| compound | system | functional | remark | orders of magnitude by which uptake on Ru(0001) is faster than on SiOCH at 150 °C |
|---|---|---|---|---|
| bare Ru(0001) vs. methylated a-SiO2 as a SiOCH model (2.8 nm⁻² Si-CH3, 1.4 nm⁻² OH) | initial uptake of tricarbonyl(trimethylenemethane)ruthenium after the inhibitor benzaldehyde (100 Pa; a full layer wherever it stays), P_prec = 10 Pa | transition-state theory on optB88-vdW//r2SCAN+rVV10 (no better than guessing on published processes) | r2SCAN+rVV10 missed its lab check on sticking probabilities; first steps on ideal surfaces, not a film's selectivity; one patch of a glass that a learned potential made; the slab may have a lower form; this approach missed its lab check on selectivity; uptake on Ru(0001) may be too high; uptake on SiOCH is rough | -7.2 |